DFT results

Calculations on LiZnPS4 [I-4] with r²SCAN shifted to the HSE06 gap yield a refractive index perpendicular to the c axis at 589 nm of 2.26 and a refractive index n in the crystallographic c direction at λ = 589 nm of 2.19.